Relaxed structures from a DFT study of these cases:
- a regular As-As bond with added NH near the interface of Al2O3 on As-terminated In0.5Ga0.5As(001)
- a regular As-As bond near the interface of Al2O3 on As-terminated In0.5Ga0.5As(001)

They can include metastable forms and reference structures, such as a clean host or a free molecule. Learned potentials proposed many of the starting structures, and made any amorphous part.

A periodic cell (Al58As56Ga24H5In24NO81, charge +2), relaxed in r2SCAN:
249
Lattice="11.849 0 0 0 11.7451 0 -0.5169 -0.4714 31.2563" pbc="T T T"
As 0.908 0.69 0.231
As 4.135 4.7 0.224
As 7.966 2.055 0.27
As 8.122 7.723 0.257
As 10.627 4.81 0.406
H 5.239 5.724 0.44
As 0.649 6.473 0.503
As 9.597 9.685 0.647
As 3.481 9.37 0.676
In 5.826 8.73 1.531
In 11.785 2.726 1.561
Ga 8.517 -0.013 1.75
In 5.712 2.917 1.669
Ga 2.626 11.476 1.655
Ga 2.592 5.688 1.897
Ga 8.993 5.916 1.867
In 11.683 8.59 1.878
As 4.095 1.3 3.015
As 10.062 1.38 3.113
As 7.362 4.405 3.097
As 4.137 7.21 3.139
As 7.243 10.166 3.219
As 1.392 4.092 3.291
As 1.357 10.121 3.312
As 10.12 7.275 3.51
Ga 8.662 2.826 4.57
In 5.628 11.647 4.637
Ga 2.826 2.713 4.666
In 5.697 5.727 4.651
Ga 2.775 8.632 4.672
In 11.553 11.614 4.666
In 11.697 5.627 4.763
Ga 8.637 8.739 4.759
As 1.398 1.285 6.106
As 7.292 1.357 6.061
As 4.142 4.218 6.123
As 9.992 4.224 6.144
As 7.259 7.215 6.136
As 4.084 10.149 6.133
As 1.421 7.175 6.154
As 10.006 10.176 6.193
Ga 8.63 -0.097 7.58
In 5.738 2.781 7.612
In 11.65 2.764 7.566
Ga 2.771 5.694 7.574
Ga 8.641 5.74 7.585
In 11.628 8.649 7.592
In 5.676 8.68 7.602
Ga 2.722 11.591 7.614
As 10.029 1.326 9.03
As 1.37 4.271 9.025
As 4.105 7.156 9.038
As 7.263 10.179 9.033
As 4.095 1.34 9.067
As 7.291 4.287 9.075
As 9.997 7.203 9.06
As 1.365 10.122 9.073
In 5.694 -0.13 10.545
In 11.608 -0.143 10.521
Ga 2.741 2.842 10.51
Ga 8.691 2.803 10.474
In 11.588 5.692 10.501
Ga 2.736 8.609 10.477
Ga 8.601 8.698 10.49
In 5.663 5.715 10.566
As 1.337 1.415 11.935
As 1.363 7.147 11.934
As 4.112 10.056 11.923
As 7.306 1.398 11.95
As 10.026 4.204 11.989
As 7.245 7.225 11.986
As 9.962 10.163 11.953
As 4.075 4.26 12.081
Ga 2.734 -0.145 13.227
In 11.542 8.582 13.308
Ga 8.664 -0.03 13.421
Ga 8.592 5.672 13.35
In -0.211 2.809 13.546
In 5.745 2.786 13.529
Ga 2.662 5.748 13.516
In 5.671 8.665 13.537
As 1.14 10.325 14.547
As 4.186 1.091 14.759
As 10 7.048 14.763
As 7.378 10.218 14.848
As 9.987 1.404 15.045
As 7.239 4.404 14.996
As 3.907 7.305 15.012
As 1.378 4.239 15.084
Ga 2.465 9.067 16.109
Ga 2.895 2.572 16.226
Ga 8.875 8.695 16.165
In 11.484 11.456 16.388
Ga 8.568 2.912 16.459
In 11.486 5.71 16.471
In 5.503 5.782 16.504
In 5.639 11.265 16.569
H 4.848 8.803 17.14
As 0.617 7.972 17.405
As 6.919 7.836 17.478
As 1.762 0.746 17.621
N 5.677 9.218 17.569
As 4.575 3.573 17.657
H 8.446 0.329 17.773
As 7.279 1.302 17.818
As 10.552 9.459 17.836
As 3.324 10.671 17.793
As 9.968 4.473 18.254
H 1.083 7.817 18.838
Al 3.053 3.961 19.392
O 9.693 -0.229 19.744
O 1.444 4.663 19.749
O 6.907 5.917 19.829
Al -0.142 3.777 19.879
Al 6.991 7.862 19.932
Al 1.583 1.064 20.042
O 0.031 1.989 19.952
Al 8.662 5.712 19.992
O 6.99 9.643 20.171
O 4.65 0.317 20.338
Al 7.489 1.75 20.252
O 2.822 2.412 20.384
O 8.822 7.487 20.426
Al 10.441 1.082 20.517
O 9.161 2.352 20.541
O 3.857 5.157 20.533
Al 8.426 10.665 20.503
O 6.086 2.774 20.732
Al 4.497 1.923 20.801
Al 5.772 10.853 20.78
Al 5.498 5.77 20.873
O 7.255 0.166 21.044
Al 2.171 5.834 21.036
O 5.481 7.548 21.058
O 1.199 -0.124 21.237
O 2.683 7.512 21.407
O 11.177 3.879 21.608
O 8.759 4.97 21.621
O 0.425 6.398 21.595
Al 9.906 8.233 21.685
O -0.247 8.899 21.829
O 9.19 9.862 21.88
Al 9.357 3.339 22.041
Al 4.179 8.325 22.032
O 4.806 10.034 22.07
O 10.559 0.771 22.29
O 6.247 5.146 22.403
Al 1.134 7.861 22.382
Al 0.707 10.412 22.354
O 4.353 2.68 22.489
Al 6.167 3.344 22.473
O 2.019 4.787 22.519
Al 0.207 5.015 22.646
O 7.802 2.577 22.652
Al 7.942 5.91 22.942
Al 2.752 3.294 22.968
O 9.339 7.155 23.008
O 1.998 9.408 23.019
Al 9.776 10.847 23.225
Al 11.439 1.873 23.373
O 1.277 2.449 23.383
Al 4.822 10.979 23.63
O 5.912 0.766 23.721
O 10.121 3.024 23.699
O 4.142 7.716 23.731
O -0.391 10.726 23.805
O 8.514 0.026 24.012
Al 7.506 1.475 24.006
O 1.265 7.319 24.09
O 3.568 0.513 24.169
O 7.124 7.096 24.213
O 6.098 3.163 24.312
O -0.37 5.181 24.338
O 8.318 4.86 24.407
O 6.18 10.044 24.414
Al 4.674 1.925 24.492
O 9.104 9.445 24.538
Al 8.848 7.723 24.633
Al 2.619 8.574 24.576
O 3.277 3.309 24.711
Al 5.438 7.194 24.802
Al 9.976 4.322 24.932
O 3.807 9.961 24.879
O -0.031 1.378 25.044
Al 7.772 10.46 24.996
Al 6.698 4.603 25.142
Al 1.515 2.351 25.298
O 5.157 5.494 25.308
Al 0.836 6.121 25.332
Al -0.115 -0.322 25.406
Al 3.05 -0.318 25.716
O 7.923 1.657 25.805
Al 3.653 4.635 25.883
O 1.381 10.715 25.939
O 2.484 5.88 25.957
O 9.605 6.946 25.96
Al 5.372 9.849 26.03
O 2.485 1.275 26.336
O 4.981 1.934 26.299
O 0.984 3.643 26.308
O 5.375 8.09 26.338
O 2.269 8.416 26.336
O 10.33 0.005 26.49
O 9.878 3.452 26.465
Al 9.563 1.653 26.601
O 7.163 10.257 26.629
Al 6.595 2.292 26.8
O 6.834 4.057 26.782
O 0.317 6.707 26.927
O 4.444 11.086 26.922
Al 10.597 7.541 27.264
O 11.173 9.234 27.276
Al 1.165 9.529 27.354
O 3.555 3.837 27.495
Al 2.169 6.959 27.499
Al 3.533 2.016 27.583
Al 1.121 3.629 28.037
Al 10.66 10.807 28.008
Al 5.238 7.597 28.066
Al 9.719 3.685 28.32
O 3.866 6.499 28.254
Al 7.735 9.993 28.291
O 9.414 1.905 28.376
Al 6.781 4.82 28.375
O 6.62 6.557 28.437
O 8.452 8.434 28.366
O 0.506 11.11 28.381
O 6.937 1.99 28.462
O 1.891 2.111 28.67
O 11.372 4.082 28.728
O 1.707 5.281 28.723
O 1.798 8.42 28.68
Al 4.785 11.191 28.69
O 8.49 4.889 28.775
O 10.363 6.736 28.849
O 4.729 9.124 28.821
O 9.091 11.088 28.758
O 4.49 1.311 28.938
Al 3.648 4.875 29.013
Al 8.466 6.83 29.1
O 6.583 11.136 29.051
Al 8.043 0.779 29.235
O 3.009 11.011 29.233
O 5.459 4.074 29.259
Al 1.582 0.43 29.378
Al -0.062 5.723 29.353
Al 3.082 9.243 29.605
Al 5.706 2.33 29.731
H 9.499 9.422 30.474

A periodic cell (Al58As56Ga24H5In24NO81, charge +2), relaxed in r2SCAN:
249
Lattice="11.849 0 0 0 11.7451 0 -0.5169 -0.4714 31.2563" pbc="T T T"
As 0.928 0.708 0.213
As 4.136 4.693 0.216
As 7.955 2.049 0.26
As 8.109 7.719 0.255
As 10.624 4.785 0.41
H 5.245 5.71 0.441
As 0.642 6.456 0.511
As 3.462 9.32 0.631
As 9.587 9.674 0.663
In 11.789 2.711 1.573
In 5.777 8.693 1.57
Ga 2.632 11.428 1.607
In 5.706 2.901 1.698
Ga 8.509 11.714 1.775
Ga 2.603 5.677 1.916
Ga 8.987 5.901 1.863
In 11.669 8.564 1.904
As 4.079 1.267 3.03
As 10.071 1.349 3.137
As 7.367 4.381 3.129
As 4.162 7.16 3.2
As 7.233 10.131 3.242
As 1.395 4.073 3.317
As 1.373 10.096 3.313
As 10.105 7.242 3.535
Ga 8.665 2.792 4.59
Ga 2.822 2.681 4.696
In 5.688 5.677 4.704
Ga 2.777 8.602 4.686
In 5.621 11.622 4.656
In 11.564 11.569 4.688
In 11.688 5.597 4.789
Ga 8.621 8.699 4.797
As 7.293 1.32 6.098
As 1.393 1.246 6.161
As 4.143 4.165 6.191
As 9.993 4.183 6.189
As 1.424 7.142 6.182
As 7.254 7.17 6.208
As 4.082 10.118 6.171
As 10.01 10.134 6.233
In 11.637 2.723 7.618
Ga 2.76 5.661 7.612
Ga 8.642 5.685 7.64
In 11.633 8.6 7.628
Ga 8.628 11.612 7.612
In 5.739 2.728 7.661
In 5.662 8.655 7.655
Ga 2.72 11.541 7.664
As 4.113 1.272 9.136
As 10.012 1.28 9.101
As 1.373 4.226 9.084
As 4.076 7.137 9.106
As 10.017 7.145 9.12
As 1.351 10.069 9.148
As 7.275 10.14 9.099
As 7.3 4.212 9.161
Ga 2.743 2.781 10.539
Ga 8.62 8.644 10.531
Ga 8.687 2.728 10.589
In 11.593 5.632 10.572
In 5.664 5.695 10.581
Ga 2.701 8.561 10.58
In 11.575 11.546 10.578
In 5.721 11.58 10.626
As 1.329 1.344 11.974
As 7.287 7.163 12.026
As 4.122 10.02 12.004
As 7.345 1.296 12.14
As 10.043 4.144 12.106
As 4.081 4.231 12.089
As 1.295 7.101 12.088
As 9.942 10.103 12.066
Ga 2.719 -0.175 13.274
Ga 8.631 5.651 13.438
In 5.784 2.857 13.546
In 5.725 8.613 13.538
In 11.463 8.557 13.486
Ga 8.685 -0.186 13.641
In -0.199 2.698 13.621
Ga 2.656 5.642 13.551
As 4.151 1.202 14.713
As 1.268 10.173 14.678
As 9.835 7.084 15.019
As 4.034 7.166 14.967
As 7.306 4.391 15.108
As 10.087 1.255 15.222
As 1.353 4.171 15.165
As 7.281 10.078 15.15
Ga 2.753 8.927 16.117
Ga 2.928 2.554 16.3
In 5.518 -0.186 16.443
Ga 8.662 2.872 16.533
In 11.464 5.68 16.506
Ga 8.157 8.201 16.539
In -0.085 11.398 16.542
In 5.536 5.778 16.598
H 5.809 8.35 17.074
As 1.068 7.69 17.466
N 6.425 7.686 17.553
H 8.343 0.261 17.744
As 4.625 3.568 17.732
As 2.099 0.582 17.764
As 7.263 1.327 17.816
As 3.657 10.389 17.899
As 9.955 4.427 18.251
As 9.493 8.816 18.617
As -0.115 9.517 18.57
H 1.838 7.228 18.688
Al 3.054 3.986 19.412
Al 6.355 7.974 19.427
O 9.745 -0.167 19.632
O 1.431 4.676 19.728
O 0.081 1.979 19.902
Al -0.132 3.764 19.852
Al 8.718 5.81 19.925
O 6.975 6.281 19.861
O 6.797 9.619 19.92
Al 1.645 1.071 20.103
O 9.508 7.427 20.114
Al 8.471 10.534 20.22
O 4.652 0.375 20.338
Al 7.511 1.707 20.252
O 2.82 2.468 20.436
Al 10.456 1.108 20.47
O 9.168 2.361 20.511
O 3.846 5.194 20.523
O 6.128 2.776 20.714
Al 5.758 10.875 20.727
Al 4.52 1.981 20.787
Al 5.461 5.894 20.848
O 5.15 7.646 20.787
O 7.315 0.062 20.913
Al 2.124 5.858 21.01
O 1.28 -0.067 21.335
O 2.585 7.529 21.367
O 8.729 5.012 21.532
O 11.167 3.888 21.564
O 0.366 6.413 21.617
Al 10.037 8.252 21.635
O 9.205 9.845 21.729
O -0.187 8.955 21.886
Al 9.355 3.379 21.988
Al 4.009 8.443 21.991
O 4.806 10.08 22.041
O 10.571 0.78 22.234
O 6.238 5.215 22.314
Al 6.177 3.394 22.437
Al 1.123 7.856 22.4
Al 0.779 10.439 22.399
O 4.374 2.743 22.465
O 2.003 4.811 22.488
O 7.812 2.616 22.615
Al 0.193 5.003 22.632
Al 2.751 3.318 22.93
Al 7.925 5.939 22.881
O 9.291 7.196 22.879
O 2.103 9.401 22.973
Al 9.774 10.867 23.093
Al 11.436 1.874 23.345
O 1.266 2.487 23.356
Al 4.844 11.024 23.598
O 5.928 0.82 23.666
O 10.126 3.048 23.651
O 4.146 7.736 23.666
O -0.393 10.761 23.771
O 8.541 0.059 23.941
Al 7.528 1.505 23.967
O 3.59 0.549 24.139
O 7.121 7.123 24.149
O 1.263 7.367 24.104
O 6.108 3.225 24.269
O 8.321 4.897 24.349
O -0.377 5.204 24.318
O 9.11 9.471 24.418
O 6.203 10.1 24.377
Al 4.689 1.972 24.457
Al 8.85 7.756 24.546
Al 2.653 8.589 24.58
O 3.277 3.343 24.676
Al 5.439 7.227 24.752
O 3.832 9.988 24.849
Al 9.973 4.335 24.898
Al 7.809 10.496 24.941
O -0.031 1.399 25.018
Al 6.71 4.642 25.126
Al 1.514 2.379 25.274
O 5.165 5.53 25.275
Al 0.831 6.142 25.323
Al -0.124 -0.305 25.381
Al 3.067 -0.289 25.685
O 7.925 1.675 25.77
Al 3.657 4.667 25.857
O 2.485 5.909 25.932
O 9.622 7.01 25.883
O 1.391 10.735 25.89
Al 5.406 9.884 25.995
O 2.495 1.303 26.304
O 4.994 1.98 26.26
O 0.983 3.673 26.282
O 5.39 8.121 26.292
O 2.302 8.448 26.331
O 9.871 3.476 26.434
O 10.324 0.025 26.464
Al 9.563 1.674 26.579
O 7.212 10.268 26.579
Al 6.606 2.317 26.782
O 6.85 4.085 26.758
O 0.315 6.746 26.902
O 4.475 11.125 26.88
Al 10.584 7.577 27.233
O 11.181 9.268 27.246
Al 1.176 9.561 27.332
O 3.559 3.868 27.468
Al 2.167 6.987 27.49
Al 3.538 2.048 27.557
Al 1.125 3.662 28.015
Al 5.24 7.626 28.028
Al 10.672 10.838 27.99
O 3.872 6.523 28.228
O 9.419 1.926 28.349
Al 9.72 3.705 28.305
O 8.481 8.447 28.328
Al 7.762 10.009 28.252
O 0.52 11.148 28.34
O 6.946 2.017 28.444
Al 6.786 4.85 28.356
O 6.624 6.588 28.404
O 1.899 2.142 28.64
O -0.474 4.107 28.705
O 1.707 5.315 28.702
O 1.797 8.452 28.66
O 9.105 11.107 28.743
Al 4.796 11.213 28.652
O 8.494 4.913 28.756
O 10.368 6.754 28.819
O 4.733 9.157 28.775
O 4.502 1.337 28.902
Al 3.657 4.9 28.998
O 6.598 11.153 28.997
Al 8.474 6.855 29.096
Al 8.041 0.79 29.221
O 5.463 4.1 29.235
O 3.017 11.041 29.189
Al 1.592 0.46 29.357
Al -0.065 5.744 29.352
Al 3.089 9.275 29.585
Al 5.71 2.353 29.718
H 9.5 9.429 30.496

A periodic cell (Al58As56Ga24H5In24NO81, charge +1, net moment 1 μB), relaxed in r2SCAN:
249
Lattice="11.849 0 0 0 11.7451 0 -0.5169 -0.4714 31.2563" pbc="T T T"
As 0.911 0.704 0.207
As 4.125 4.679 0.208
As 7.958 2.061 0.272
As 8.096 7.708 0.25
As 10.606 4.766 0.397
H 5.233 5.692 0.454
As 0.626 6.438 0.515
As 3.44 9.305 0.625
As 9.572 9.664 0.658
In 11.767 2.697 1.57
In 5.756 8.677 1.562
Ga 2.609 11.413 1.6
In 5.685 2.881 1.69
Ga 8.965 5.882 1.847
Ga 8.495 11.705 1.763
Ga 2.586 5.656 1.909
In 11.647 8.547 1.899
As 4.059 1.246 3.011
As 10.051 1.332 3.126
As 7.344 4.363 3.113
As 4.14 7.139 3.185
As 7.214 10.119 3.22
As 1.377 4.055 3.303
As 1.35 10.077 3.3
As 10.084 7.219 3.518
Ga 8.639 2.772 4.576
In 5.598 11.599 4.641
Ga 2.798 2.654 4.678
In 5.659 5.65 4.687
Ga 2.752 8.579 4.671
In 11.537 11.545 4.674
In 11.664 5.574 4.776
Ga 8.597 8.678 4.773
As 1.368 1.22 6.131
As 7.267 1.297 6.075
As 4.059 10.09 6.144
As 4.117 4.133 6.165
As 9.966 4.16 6.164
As 1.396 7.121 6.162
As 7.225 7.15 6.167
As 9.982 10.108 6.207
In 5.705 2.694 7.645
In 11.608 2.691 7.59
Ga 2.731 5.63 7.584
Ga 8.604 5.666 7.604
In 5.64 8.624 7.627
In 11.6 8.576 7.614
Ga 2.69 11.51 7.633
Ga 8.6 11.583 7.59
As 1.34 4.195 9.044
As 4.078 1.23 9.101
As 9.989 1.247 9.065
As 7.268 4.196 9.115
As 4.06 7.098 9.061
As 9.962 7.127 9.082
As 1.331 10.043 9.113
As 7.247 10.106 9.065
Ga 2.704 2.739 10.501
Ga 8.651 2.705 10.535
In 11.538 5.603 10.512
Ga 2.692 8.526 10.532
Ga 8.582 8.624 10.526
In 5.632 5.659 10.559
In 5.676 11.522 10.596
In 11.55 11.511 10.551
As 1.301 1.312 11.94
As 7.3 1.274 12.048
As 10.002 4.117 12.046
As 4.047 4.175 12.041
As 1.266 7.066 11.981
As 7.223 7.143 12.013
As 4.107 9.952 11.983
As 9.925 10.075 12.032
Ga 2.699 11.514 13.226
Ga 8.579 5.617 13.387
In 11.491 8.52 13.424
In 5.732 2.772 13.507
Ga 2.582 5.585 13.458
Ga 8.625 -0.182 13.565
In 11.603 2.679 13.575
In 5.661 8.541 13.606
As 1.214 10.195 14.637
As 4.117 1.119 14.696
As 9.912 6.987 14.894
As 3.873 7.064 14.936
As 7.272 4.308 15.04
As 1.348 4.096 15.119
As 7.334 10.054 15.053
As 10.036 1.258 15.15
Ga 2.606 8.881 16.114
Ga 2.805 2.376 16.306
In 5.523 11.454 16.399
Ga 8.633 2.832 16.5
In 5.406 5.494 16.51
In 11.512 5.635 16.461
Ga 8.859 8.577 16.455
In -0.221 11.347 16.516
As 0.71 7.849 17.436
As 5.559 7.913 17.467
As 4.524 3.346 17.711
H 8.386 0.238 17.764
As 1.981 0.47 17.755
As 7.269 1.268 17.823
N 7.391 8.315 17.927
As 3.651 10.286 17.864
H 7.322 9.334 17.995
As 10.684 9.356 17.972
As 9.987 4.452 18.257
H 1.184 7.616 18.856
Al 3.053 3.985 19.396
O 9.696 -0.203 19.73
O 1.458 4.702 19.728
O 6.957 6.036 19.706
Al 7.087 7.938 19.825
O 0.073 1.991 19.92
Al -0.111 3.783 19.859
Al 8.704 5.762 19.948
Al 1.633 1.068 20.084
O 6.984 9.723 20.147
Al 7.521 1.785 20.244
O 4.655 0.392 20.328
O 8.87 7.534 20.404
Al 10.474 1.098 20.498
O 9.196 2.373 20.526
O 2.806 2.477 20.475
O 3.895 5.225 20.462
Al 8.429 10.725 20.524
Al 4.535 2.014 20.738
O 6.138 2.844 20.691
Al 5.549 5.853 20.781
Al 5.767 10.924 20.778
Al 2.206 5.892 21.002
O 5.551 7.613 21.033
O 7.262 0.222 21.069
O 1.217 -0.075 21.305
O 2.724 7.562 21.397
O 11.211 3.906 21.586
O 8.785 5.013 21.577
O 0.461 6.44 21.572
Al 9.936 8.278 21.668
O -0.226 8.937 21.841
O 9.201 9.9 21.877
Al 9.385 3.381 22.013
Al 4.236 8.363 22.003
O 4.819 10.089 22.061
O 10.577 0.793 22.275
O 6.288 5.208 22.319
Al 6.2 3.41 22.438
Al 1.168 7.898 22.374
Al 0.717 10.444 22.388
O 4.415 2.737 22.455
O 2.066 4.825 22.472
O 7.827 2.623 22.626
Al 0.255 5.045 22.615
Al 2.782 3.309 22.886
Al 7.966 5.957 22.905
O 9.357 7.2 22.987
O 2.008 9.442 23.032
Al 9.787 10.877 23.232
Al -0.385 1.905 23.346
O 1.294 2.505 23.347
Al 4.841 11.028 23.622
O 5.936 0.81 23.723
O 10.142 3.054 23.673
O 4.179 7.766 23.71
O -0.387 10.759 23.823
O 8.53 0.073 24.007
Al 7.526 1.529 23.99
O 3.589 0.567 24.145
O 1.308 7.331 24.069
O 7.146 7.127 24.199
O 6.131 3.223 24.281
O -0.342 5.211 24.305
O 8.348 4.902 24.373
O 6.196 10.085 24.402
Al 4.7 1.983 24.464
O 9.11 9.487 24.526
Al 8.865 7.761 24.617
Al 2.65 8.607 24.561
O 3.297 3.354 24.661
Al 5.462 7.235 24.787
Al 10.005 4.352 24.904
O 3.825 10.01 24.866
O 0.008 1.425 25.017
Al 7.783 10.507 24.989
Al 6.733 4.652 25.127
Al 1.549 2.412 25.257
O 5.185 5.533 25.283
Al 0.871 6.136 25.313
Al -0.092 -0.264 25.409
Al 3.069 -0.263 25.695
O 7.935 1.705 25.796
Al 3.678 4.67 25.852
O 2.522 5.926 25.942
O 9.621 6.992 25.948
O 1.405 10.769 25.929
Al 5.384 9.892 26.019
O 2.506 1.335 26.307
O 4.999 2 26.274
O 1.012 3.708 26.27
O 5.388 8.132 26.322
O 2.289 8.462 26.314
O 9.899 3.494 26.446
O 10.351 0.062 26.484
Al 9.569 1.7 26.597
O 7.177 10.295 26.62
Al 6.61 2.34 26.796
O 6.861 4.104 26.767
O 0.343 6.746 26.893
O 4.465 11.146 26.9
Al 10.629 7.575 27.245
O 11.188 9.277 27.258
Al 1.183 9.577 27.334
O 3.567 3.885 27.474
Al 2.187 7.006 27.481
Al 3.546 2.066 27.565
Al 1.141 3.682 28.006
Al 10.673 10.849 28
Al 5.252 7.644 28.054
O 3.881 6.546 28.248
Al 9.735 3.73 28.315
Al 7.746 10.036 28.286
O 9.421 1.954 28.367
Al 6.797 4.868 28.361
O 6.634 6.603 28.412
O 8.459 8.479 28.373
O 0.52 11.156 28.358
O 6.947 2.042 28.459
O 1.899 2.157 28.642
O -0.457 4.125 28.702
O 1.72 5.33 28.707
O 1.812 8.469 28.653
O 9.103 11.133 28.744
Al 4.796 11.24 28.671
O 8.508 4.939 28.757
O 10.39 6.777 28.834
O 4.742 9.179 28.792
O 4.503 1.361 28.916
Al 3.663 4.919 29.001
O 6.593 11.185 29.032
Al 8.483 6.873 29.098
Al 8.048 0.821 29.235
O 5.471 4.125 29.244
O 3.022 11.061 29.211
Al 1.59 0.476 29.364
Al -0.045 5.755 29.36
Al 3.094 9.292 29.592
Al 5.711 2.379 29.733
H 9.492 9.412 30.491
